Relaxed structures from a DFT study of interstitial H at the perfect screw dislocation in SiC (F-43m)

They can include metastable forms and reference structures, such as a clean host or a free molecule. Learned potentials proposed many of the starting structures, and made any amorphous part.

The defect in the dipole's cell (C288HSi288, charge +1), relaxed in r2SCAN:
577
Lattice="16.3671 -15.1168 1.5399 15.8743 15.1168 -1.5401 0 0 12.3218" pbc="T T T"
Si 23.153 7.87 -0.749
C 10.644 7.185 -0.553
C 21.36 7.273 -0.593
Si 10.644 5.3 -0.51
Si 12.425 7.829 -0.453
Si 19.551 10.426 -0.459
C 14.234 4.709 -0.381
C 19.581 4.759 -0.446
Si 16.008 5.36 -0.378
C 16 7.246 -0.408
Si 17.779 7.894 -0.439
C 12.423 9.715 -0.42
C 17.77 9.781 -0.396
Si 14.197 10.366 -0.357
Si 14.259 2.824 -0.276
C 14.177 12.252 -0.245
Si 15.94 12.911 -0.218
C 10.921 -0.394 0.046
Si 31.346 0.308 0.021
Si 23.107 0.41 -0.033
C 15.882 14.797 -0.025
Si 4.423 0.368 0.069
C 19.781 -2.812 0.295
Si 10.873 -2.282 0.293
C 4.374 2.248 0.3
Si 27.691 2.783 0.325
Si 21.557 -2.168 0.434
C 25.908 2.116 0.414
C 9.126 -2.992 0.522
Si 6.147 2.864 0.507
Si 9.094 -4.819 0.6
C 6.145 4.751 0.589
C 23.428 -5.402 0.733
Si 24.064 5.346 0.692
C 24.065 7.231 0.737
Si 23.417 -7.277 0.755
C 7.284 -5.364 0.84
Si 7.943 5.323 0.831
C 7.952 7.207 0.799
C 22.261 4.78 0.915
Si 25.209 -4.77 0.951
Si 22.26 2.921 0.987
Si 9.745 7.814 0.95
Si 20.463 7.908 0.985
C 20.46 9.797 1.034
C 25.223 -2.84 1.057
Si 5.421 -2.137 1.145
C 8.269 -0.464 1.119
C 9.804 2.142 1.077
C 11.552 4.682 1.073
Si 13.331 5.327 1.136
Si 18.683 5.386 1.104
C 13.323 7.213 1.103
C 18.68 7.271 1.082
Si 15.101 7.862 1.135
Si 11.529 10.338 1.112
C 3.65 -2.799 1.202
Si 26.991 -2.255 1.247
C 20.495 2.242 1.195
Si 11.574 2.794 1.179
C 16.907 4.739 1.168
C 15.091 9.748 1.174
Si 16.866 10.399 1.172
C 15.161 2.196 1.299
Si 16.925 2.854 1.271
C 16.838 12.285 1.287
Si 20.485 0.354 1.422
C 26.86 -0.377 1.467
C 18.749 -0.293 1.515
Si 9.945 0.264 1.46
Si 15.217 0.31 1.5
C 13.469 -0.35 1.551
C 5.317 -0.257 1.578
Si 1.754 0.34 1.551
Si 28.663 0.282 1.551
C 15.412 -12.922 1.749
Si 13.512 -2.236 1.741
Si 17.178 -12.266 1.773
C 11.752 -2.889 1.848
C 17.082 -2.833 1.758
Si 18.843 -2.175 1.767
C 28.604 2.163 1.811
Si 3.476 2.874 1.842
C 17.155 -10.379 1.879
Si 13.576 -9.794 1.916
Si 18.931 -9.735 1.943
Si 15.345 -7.258 1.919
C 15.336 -5.37 1.881
Si 17.109 -4.721 1.879
C 11.793 -10.442 1.98
C 13.567 -7.906 1.954
C 18.927 -7.846 1.969
C 20.711 -5.32 2.023
Si 11.762 -4.774 1.956
Si 8.179 -2.251 2.008
Si 9.984 -7.287 2.12
Si 20.71 -7.214 2.071
C 9.985 -5.409 2.12
C 22.521 -2.809 2.092
Si 6.998 0.442 2.107
C 7.054 2.306 2.1
Si 24.983 2.804 2.095
Si 22.507 -4.716 2.181
C 24.98 4.694 2.16
Si 23.156 7.879 2.331
Si 6.377 -4.696 2.443
C 8.862 4.689 2.441
C 26.118 -5.422 2.5
C 6.385 -2.795 2.539
Si 23.121 0.442 2.481
C 23.175 2.305 2.487
Si 8.861 2.798 2.501
Si 21.363 5.395 2.496
C 10.642 7.2 2.532
C 21.363 7.276 2.49
Si 24.318 -2.257 2.616
C 19.582 4.761 2.633
Si 10.648 5.309 2.573
Si 12.424 7.834 2.629
Si 17.778 7.892 2.64
Si 19.55 10.421 2.62
Si 19.592 2.88 2.731
C 14.23 4.704 2.7
Si 16.006 5.357 2.7
C 15.999 7.243 2.672
C 12.417 9.721 2.663
C 17.77 9.777 2.683
Si 14.193 10.369 2.726
C 27.892 -2.893 2.764
Si 2.73 -2.175 2.809
C 12.478 2.159 2.78
C 17.826 2.229 2.828
Si 14.25 2.817 2.804
C 14.17 12.256 2.84
Si 29.652 -2.236 2.856
Si 15.935 12.913 2.866
C 21.434 -0.261 2.992
C 29.597 -0.35 3.04
Si 12.527 0.279 3.04
Si 17.862 0.345 3.019
C 10.727 -0.377 3.13
C 2.631 -0.292 3.059
C 16.12 -0.319 3.065
Si 26.074 0.266 3.136
Si 31.35 0.309 3.084
Si 4.366 0.359 3.142
C 15.868 14.799 3.061
C 18.077 -12.89 3.291
Si 14.505 -12.3 3.323
C 14.414 -2.865 3.296
Si 16.171 -2.204 3.258
C 14.478 -10.412 3.432
Si 16.255 -9.762 3.428
C 18.016 -5.337 3.448
Si 14.436 -4.751 3.411
C 19.767 -2.799 3.378
Si 10.829 -2.253 3.372
Si 21.537 -2.136 3.449
C 4.372 2.251 3.381
Si 27.7 2.797 3.415
C 19.829 -10.357 3.491
C 16.246 -7.873 3.46
Si 12.669 -7.285 3.512
Si 18.024 -7.228 3.491
C 12.665 -5.401 3.481
Si 19.794 -4.694 3.511
C 24.394 -0.466 3.474
C 25.927 2.143 3.516
Si 10.895 -9.807 3.567
Si 21.609 -9.73 3.633
C 10.89 -7.926 3.615
C 21.61 -7.846 3.645
C 9.043 -2.821 3.597
Si 6.137 2.921 3.598
Si 9.064 -4.744 3.677
C 6.14 4.783 3.676
Si 23.405 -7.259 3.817
C 23.412 -5.372 3.78
Si 24.059 5.342 3.77
C 24.063 7.229 3.813
C 7.279 -5.346 3.921
Si 7.944 5.339 3.909
C 7.947 7.229 3.873
Si 25.224 -4.826 4.016
C 22.263 4.757 4.001
Si 9.742 7.824 4.044
C 25.253 -2.997 4.099
Si 22.267 2.876 4.074
Si 20.459 7.907 4.065
C 20.454 9.791 4.116
Si 5.423 -2.158 4.222
C 9.785 2.114 4.18
C 11.548 4.672 4.154
C 16.906 4.739 4.247
Si 13.329 5.322 4.217
Si 18.68 5.388 4.181
C 13.323 7.21 4.182
C 18.677 7.271 4.161
Si 15.102 7.861 4.214
Si 11.521 10.337 4.201
C 3.65 -2.809 4.281
Si 27.006 -2.282 4.313
C 20.489 2.258 4.274
Si 11.565 2.778 4.267
Si 16.921 2.856 4.346
C 15.093 9.747 4.253
Si 16.869 10.4 4.251
C 15.159 2.195 4.375
C 16.844 12.287 4.365
Si 20.525 0.386 4.481
C 13.464 -0.354 4.597
C 27.045 -0.393 4.552
C 5.259 -0.291 4.634
C 18.768 -0.279 4.588
Si 1.751 0.34 4.642
Si 15.208 0.31 4.558
Si 28.742 0.279 4.634
Si 6.979 0.416 4.623
Si 9.898 0.239 4.718
C 15.412 -12.922 4.827
C 17.073 -2.828 4.838
Si 13.503 -2.239 4.806
Si 18.827 -2.16 4.831
Si 17.179 -12.267 4.851
C 11.744 -2.896 4.904
C 28.621 2.163 4.891
Si 3.475 2.875 4.926
C 17.155 -10.38 4.959
Si 13.579 -9.789 4.998
Si 18.931 -9.737 5.022
C 13.569 -7.902 5.037
C 18.924 -7.848 5.049
Si 15.346 -7.256 5
C 15.335 -5.368 4.963
Si 11.759 -4.779 5.023
Si 17.107 -4.718 4.959
C 11.799 -10.433 5.065
Si 20.706 -7.219 5.148
C 20.7 -5.326 5.1
C 22.493 -2.828 5.117
C 24.384 -0.472 5.148
Si 9.982 -7.289 5.182
C 9.981 -5.41 5.169
Si 22.489 -4.72 5.242
C 7.043 2.239 5.158
Si 24.964 2.803 5.174
C 24.97 4.694 5.241
Si 8.172 -2.302 5.265
Si 23.154 7.872 5.411
Si 6.367 -4.709 5.532
Si 24.302 -2.299 5.51
C 8.852 4.687 5.516
C 26.106 -5.411 5.604
C 6.367 -2.822 5.641
C 8.263 -0.473 5.607
C 23.161 2.247 5.586
Si 8.84 2.793 5.577
Si 21.359 5.402 5.567
C 10.644 7.186 5.608
C 21.36 7.277 5.567
C 19.578 4.77 5.711
Si 10.645 5.302 5.651
Si 12.426 7.829 5.707
Si 17.78 7.893 5.721
C 12.423 9.714 5.74
Si 19.552 10.426 5.701
Si 19.582 2.895 5.802
C 14.236 4.708 5.781
Si 16.009 5.36 5.782
C 16.002 7.245 5.753
C 17.772 9.78 5.765
Si 14.197 10.365 5.804
C 27.873 -2.896 5.859
Si 2.736 -2.169 5.888
Si 29.64 -2.238 5.946
C 12.498 2.163 5.862
C 17.819 2.234 5.905
Si 14.26 2.823 5.885
C 14.177 12.251 5.915
Si 15.94 12.911 5.943
Si 26.027 0.245 6.038
C 2.661 -0.285 6.143
C 16.097 -0.316 6.138
C 21.363 -0.264 6.077
Si 12.613 0.279 6.118
Si 17.843 0.353 6.08
Si 23.096 0.431 6.104
C 15.882 14.796 6.136
C 10.921 -0.394 6.207
C 29.593 -0.353 6.153
Si 31.344 0.307 6.183
Si 4.423 0.369 6.23
Si 16.147 -2.201 6.328
C 18.075 -12.89 6.373
Si 14.512 -12.295 6.404
C 14.395 -2.862 6.373
C 19.742 -2.802 6.447
Si 21.488 -2.118 6.433
C 14.483 -10.409 6.512
Si 16.257 -9.761 6.508
C 16.247 -7.873 6.541
C 18.013 -5.337 6.529
Si 14.429 -4.749 6.491
Si 10.873 -2.282 6.454
C 4.375 2.249 6.46
Si 27.689 2.783 6.485
C 19.829 -10.355 6.572
Si 10.888 -9.803 6.647
Si 12.665 -7.282 6.592
Si 18.024 -7.23 6.571
C 12.656 -5.395 6.562
Si 19.789 -4.701 6.588
C 25.905 2.118 6.573
Si 21.608 -9.722 6.723
C 10.881 -7.913 6.695
C 21.61 -7.836 6.728
C 9.126 -2.992 6.683
Si 6.148 2.866 6.667
C 6.145 4.754 6.748
Si 9.094 -4.819 6.761
Si 23.405 -7.243 6.896
C 23.401 -5.343 6.858
Si 24.064 5.35 6.852
C 7.947 7.225 6.947
C 24.066 7.233 6.898
C 7.284 -5.362 7.001
Si 7.941 5.334 6.985
Si 25.191 -4.746 7.096
Si 22.256 2.936 7.144
C 22.259 4.79 7.076
Si 9.742 7.825 7.104
Si 20.464 7.909 7.147
C 25.162 -2.818 7.182
C 9.805 2.142 7.237
C 11.553 4.682 7.234
C 18.68 7.273 7.244
C 20.461 9.798 7.196
Si 5.422 -2.137 7.306
C 8.27 -0.463 7.281
C 20.479 2.283 7.344
Si 11.575 2.794 7.34
C 16.908 4.74 7.331
Si 13.332 5.327 7.297
Si 18.683 5.389 7.266
C 13.324 7.213 7.264
Si 15.102 7.862 7.296
C 15.092 9.747 7.335
Si 11.524 10.342 7.266
Si 16.867 10.398 7.333
C 3.651 -2.799 7.363
Si 26.96 -2.251 7.39
Si 16.925 2.856 7.432
C 16.839 12.284 7.447
Si 20.44 0.424 7.533
C 15.162 2.196 7.462
C 26.849 -0.375 7.627
Si 9.946 0.264 7.621
C 13.469 -0.351 7.713
C 5.318 -0.256 7.738
C 18.725 -0.275 7.661
Si 1.754 0.34 7.712
Si 15.215 0.311 7.661
Si 28.658 0.281 7.712
C 15.411 -12.922 7.911
Si 17.178 -12.267 7.934
C 17.044 -2.834 7.908
Si 13.51 -2.235 7.903
Si 18.766 -2.154 7.876
C 17.155 -10.378 8.04
C 15.333 -5.371 8.042
Si 17.102 -4.724 8.039
C 11.751 -2.889 8.01
C 28.601 2.162 7.971
Si 3.476 2.874 8.003
C 11.792 -10.442 8.141
Si 13.576 -9.794 8.077
Si 18.931 -9.735 8.103
C 13.566 -7.906 8.115
C 18.926 -7.844 8.13
Si 15.344 -7.259 8.08
Si 11.762 -4.774 8.117
Si 20.709 -7.214 8.23
C 20.706 -5.314 8.181
Si 8.18 -2.251 8.169
Si 9.985 -7.286 8.281
C 9.985 -5.408 8.281
Si 22.495 -4.715 8.341
C 22.527 -2.806 8.255
Si 6.998 0.443 8.268
C 7.054 2.307 8.26
Si 24.983 2.807 8.253
C 24.979 4.695 8.32
Si 23.157 7.88 8.492
C 26.11 -5.409 8.649
Si 6.378 -4.695 8.605
Si 23.128 0.453 8.613
C 23.169 2.309 8.642
C 8.861 4.693 8.597
C 6.386 -2.794 8.7
Si 8.86 2.801 8.659
Si 10.647 5.312 8.73
Si 21.363 5.398 8.66
C 10.639 7.204 8.688
C 21.364 7.278 8.653
Si 24.323 -2.234 8.779
C 19.582 4.766 8.8
C 16 7.243 8.834
Si 12.423 7.836 8.787
Si 17.778 7.891 8.803
C 12.415 9.723 8.819
C 17.77 9.777 8.845
Si 19.55 10.42 8.782
C 27.882 -2.889 8.91
C 12.48 2.16 8.942
Si 19.59 2.888 8.902
C 14.232 4.704 8.861
Si 16.007 5.357 8.864
Si 14.193 10.37 8.884
Si 2.73 -2.175 8.969
Si 29.647 -2.235 9.01
C 17.828 2.233 8.993
Si 14.252 2.817 8.967
C 14.168 12.257 8.996
Si 15.934 12.913 9.025
C 21.386 -0.178 9.082
Si 21.267 -1.978 9.16
C 2.631 -0.292 9.219
C 16.121 -0.318 9.229
C 29.596 -0.35 9.199
Si 12.53 0.279 9.203
Si 31.349 0.309 9.244
Si 17.858 0.352 9.186
C 15.868 14.798 9.221
C 10.729 -0.377 9.292
Si 26.066 0.268 9.298
Si 4.366 0.359 9.303
Si 16.167 -2.202 9.428
C 18.077 -12.89 9.452
Si 14.503 -12.3 9.484
C 14.414 -2.865 9.46
C 19.7 -2.792 9.502
Si 10.831 -2.253 9.535
C 4.372 2.25 9.541
C 14.478 -10.412 9.593
Si 16.255 -9.762 9.589
C 16.246 -7.872 9.622
C 12.665 -5.401 9.643
C 18.019 -5.333 9.611
Si 14.436 -4.751 9.574
C 24.378 -0.465 9.643
Si 27.698 2.797 9.575
C 19.829 -10.357 9.651
Si 10.895 -9.807 9.727
Si 12.67 -7.285 9.673
Si 18.024 -7.229 9.653
Si 19.8 -4.704 9.671
C 25.923 2.144 9.676
Si 21.609 -9.731 9.794
C 10.89 -7.926 9.775
C 21.61 -7.846 9.804
Si 9.065 -4.743 9.838
C 9.045 -2.821 9.759
Si 6.137 2.92 9.758
C 6.14 4.781 9.836
C 23.414 -5.369 9.943
Si 24.06 5.341 9.932
Si 23.407 -7.261 9.974
C 7.949 7.222 10.034
C 24.063 7.228 9.975
C 7.28 -5.346 10.083
Si 7.945 5.336 10.068
Si 25.23 -4.822 10.174
Si 22.271 2.871 10.241
C 22.265 4.753 10.163
Si 9.743 7.821 10.203
Si 20.459 7.907 10.228
C 25.262 -2.99 10.258
C 9.785 2.115 10.339
C 11.547 4.673 10.313
Si 18.681 5.387 10.348
C 13.321 7.211 10.342
C 18.677 7.27 10.325
C 20.453 9.791 10.278
C 3.65 -2.81 10.442
Si 5.423 -2.159 10.384
C 20.497 2.247 10.442
Si 11.564 2.779 10.427
C 16.907 4.739 10.411
Si 13.328 5.323 10.377
Si 15.101 7.861 10.375
C 15.092 9.748 10.413
Si 11.525 10.339 10.36
Si 16.868 10.4 10.412
H 22.477 -2.588 10.55
Si 27.017 -2.278 10.466
C 15.162 2.196 10.539
Si 16.925 2.856 10.514
C 16.842 12.287 10.525
C 27.045 -0.39 10.709
Si 15.214 0.31 10.726
Si 20.528 0.372 10.674
C 13.468 -0.353 10.761
C 5.259 -0.292 10.795
C 18.775 -0.28 10.754
Si 1.751 0.339 10.803
Si 28.743 0.281 10.793
Si 6.978 0.415 10.784
Si 9.898 0.239 10.879
C 15.411 -12.922 10.987
Si 17.178 -12.268 11.012
C 17.086 -2.827 11.004
Si 13.508 -2.239 10.973
Si 18.841 -2.154 11.023
C 17.155 -10.38 11.12
C 15.339 -5.367 11.125
Si 17.112 -4.718 11.126
C 11.748 -2.896 11.067
C 28.621 2.164 11.051
Si 3.474 2.873 11.087
C 11.799 -10.433 11.226
Si 13.579 -9.789 11.159
Si 18.931 -9.738 11.184
C 13.569 -7.902 11.198
C 18.925 -7.849 11.21
Si 15.347 -7.255 11.162
Si 11.761 -4.778 11.185
Si 9.983 -7.289 11.343
Si 20.708 -7.224 11.31
C 9.982 -5.41 11.33
C 20.715 -5.326 11.264
C 24.39 -0.493 11.327
C 7.043 2.238 11.319
Si 24.964 2.798 11.338
Si 8.173 -2.302 11.426
C 24.97 4.691 11.403
Si 22.534 -4.806 11.469
C 22.67 -2.962 11.567
Si 6.367 -4.71 11.693
C 23.166 2.231 11.748
Si 8.84 2.791 11.738
C 8.852 4.684 11.678
Si 21.36 5.396 11.73
C 26.111 -5.413 11.763
C 6.366 -2.822 11.802
Si 24.411 -2.319 11.753
C 8.262 -0.473 11.767
C 27.881 -2.894 12.017
Si 2.735 -2.17 12.049
C 12.497 2.164 12.022
Si 19.593 2.878 11.978
Si 29.645 -2.237 12.104
C 17.826 2.228 12.071
C 21.391 -0.317 12.246
Si 26.033 0.244 12.203
C 29.595 -0.352 12.312
C 2.661 -0.286 12.304
C 16.109 -0.318 12.305
Si 12.612 0.279 12.28
Si 17.86 0.346 12.261
C 18.074 -12.89 12.534
C 14.408 -2.86 12.539
Si 16.169 -2.203 12.505
Si 14.512 -12.295 12.565
C 14.483 -10.409 12.673
C 19.828 -10.357 12.733
Si 16.257 -9.761 12.669
C 16.248 -7.873 12.702
Si 18.025 -7.229 12.734
C 12.658 -5.394 12.723
C 18.019 -5.34 12.69
Si 14.432 -4.748 12.654
Si 10.888 -9.804 12.809
Si 12.665 -7.281 12.754
Si 19.798 -4.702 12.757
Si 21.607 -9.727 12.885
C 10.881 -7.914 12.856
C 21.612 -7.844 12.892
